Simulation summary

## Ni3CoSi8 (space group C2/m), biaxially strained by -2% in the (100) plane
CHGNet 0.3.0 (machine-learned potential) results
strain energy per atom: 2.607 meV atom⁻¹
half-trace of the in-plane stress tensor (compression negative): -1.755 GPa

## MoSnS2Se2 (space group P-6m2), ε_biax = +3% in the (0001) plane, all other strains zero
LDA results
strain energy per atom: 23.79 meV atom⁻¹
half-trace of the in-plane stress tensor (compression negative): 6.045 GPa

## GaCaN (space group P4/nmm), biaxially strained by +0.8% in the (001) plane
PET-OMAD-S (machine-learned potential) results
strain energy per atom: 1.020 meV atom⁻¹
half-trace of the in-plane stress tensor (compression negative): 1.297 GPa

## SnSi2O6 (space group C2), ε_biax = +2.4% in the (100) plane, all other strains zero
PBEsol results
strain energy per atom: 2.401 meV atom⁻¹
half-trace of the in-plane stress tensor (compression negative): 1.475 GPa